formula & case & method & remark & result \\
\hline
Si$_2$H$_6$(ads) on Rh(211) with an initial acetylacetonate coverage of 1.7 per nm² & 1.78 nm² cell, acac: acetylacetonate & r2SCAN+rVV10//rev-vdW-DF2 & the same calculation in rev-vdW-DF2 missed its lab check on clean surfaces; it may split as it lands; the slab's lower magnetic state isn't used & adsorption energy (negative if bound) -0.37 eV \\
dicobalt hexacarbonyl tert-butylacetylene adsorbed on Ir(111), with a quarter layer of O in fcc hollows (2×2) & undissociated, 0.98 molecules/nm² & rev-vdW-DF2 & not checked against measurements; at best metastable, as a reacted form is lower in r2SCAN+rVV10 & adsorption energy (negative if bound) -1.34 eV \\
Ru(chd)(CO)3 adsorbed on Al-terminated RuAl(100) precovered with 1.9 CH3CH(CH2)CH3 per nm² & 1.61 nm² cell, chd: 1,3-cyclohexadiene & optB88-vdW//rev-vdW-DF2 & the same calculation in rev-vdW-DF2 missed its lab check on clean surfaces & adsorption energy (negative if bound) -1.75 eV; change in adsorption energy from the clean surface (positive if weaker) -0.34 eV \\